Calculated properties

compound & symmetry & system & functional & remark & magnetic moment per atom [Bohr magnetons per atom] & experimental value \\
\hline
hexagonal FeTe & P6$_{3}$/mmc, #194 & on the lattice of MnTe & revTPSS & - & 0.0 & - \\
TiNi3 & Pm-3m & on the lattice of FeNi3 & PBEsol & - & 0.0 & - \\
Mn2Sb & P4/nmm & +4.5% shear strain between [001] and [110] & PBE & not the ground state & 1.7 & unstrained Mn2Sb (tetragonal, P4/nmm): saturation moment per atom 0.627 μB \\
rhombohedral FeBiO$_{3}$ & - & at 5 GPa & HSE06 & - & 0.0 & FeBiO3 (perovskite): saturation moment per atom 0.01 μB (in a saturating field, 5 K, weak ferromagnetism of canted antiferromagnet, epitaxial film, SQUID magnetometry) \\